DFT results

[HISS] O_i defect in amorphous In-Ga oxide, cation ratio In:Ga = 1:5, at a site where it rests at charge 0 as a peroxide ion, with O bonded to Ga at 2.00 Å, Ga at 2.02 Å, and O bonded to Ga at 1.86 Å, In at 2.52 Å (remark: a learned potential made the glass; not checked against measurements, and a related check on crystals missed; a single hole may be bound too weakly; one site in one model): acceptor level (0/−1) below Ec = 0.75 eV, double acceptor level (−1/−2) below Ec = 2.27 eV, acceptor ionization energy (0/−1) = 3.52 eV, double acceptor level (−1/−2) above Ev = 2.00 eV
[PBEsol + Boltzmann transport] hcp Pb (space group P63/mmc, no. 194) (remark: the phonons aren't converged; the lattice has imaginary phonons at 295 K in one or more functionals; the mean free path is too short for Boltzmann transport to be reliable): ρph along the a axis at 295 K = 15.3 uOhm cm, ρc(295 K), phonon-limited = 13.1 uOhm cm, phonon-limited electrical resistivity at 295 K, averaged over directions = 14.5 uOhm cm